Calculated properties

- low-density a-InGaZnO4 (ρ = 5.24 g/cm³), nearest metal to an H on metal at an O vacancy holding one H (charge +1): r2SCAN ΔSCF (remark: not checked against measurements; a learned potential made the glass; without the cell's charged background, about 0.2 eV higher per unit of positive charge; some sites include a lasting rearrangement of the glass) core-level In 3d binding-energy shift (relative to its element's mean in the defect-free film, mean over 4 sites where that is In) 0.13 eV, core-level In 3d binding-energy shift (relative to its element's mean in the defect-free film, lowest of 4 sites where that is In) -0.05 eV, core-level In 3d binding-energy shift (relative to its element's mean in the defect-free film, highest of 4 sites where that is In) 0.41 eV
- amorphous oxide with a metal composition of In:Ga:Zn = 2:1:2, In atom (with a share of the trapped electrons; neighbours O at 2.16, 2.20, 2.25, 2.27 and 2.28 Å; nearest metal Ga at 2.98 Å; 1.94 Å from the defect) at an O vacancy (charge 0; the missing O was bonded to 2 In and 2 Zn; nearest metals Zn at 1.6 Å, Zn at 1.7 Å, In at 1.9 Å, In at 2.6 Å and Ga at 3.4 Å): LAK ΔSCF on r2SCAN geometries (remark: not checked against measurements; a learned potential made the glass) core-level In 3d binding-energy shift (relative to its element's mean in the defect-free film) -0.18 eV
- a-HfO2/a-InGaZnO4 stack, In atom (bonded to 5 O at 2.06 to 2.28 Å; 4.1 Å from the defect's centre; 2.5 Å into the amorphous InGaZnO4 from the interface) at an O vacancy with added H (charge +3; 0.2 Å into the amorphous InGaZnO4 from the interface) in a stack: r2SCAN ΔSCF on HSE06 geometries (remark: atoms' shifts narrowly missed their lab check; one small model of the interface; includes a wider rearrangement of the stack; atoms move off their sites; the passivant doesn't stay bonded at the defect) core-level In 3d binding-energy shift (relative to the same atom without the defect) 0.19 eV
- amorphous oxide with a metal composition of In:Ga:Zn = 2:1:1, In atom (neighbours O at 2.07, 2.10, 2.15, 2.19 and 2.40 Å; nearest metal Zn at 3.31 Å; 3.0 Å from the defect) at interstitial H (charge +1; as a hydroxyl; nearest metals Zn at 2.3 Å, Zn at 2.3 Å, In at 2.6 Å, Ga at 2.8 Å and In at 3.0 Å): r2SCAN ΔSCF (remark: not checked against measurements; a learned potential made the glass; without the cell's charged background, about 0.2 eV higher per unit of positive charge) core-level In 3d binding-energy shift (relative to its element's mean in the defect-free film) 0.64 eV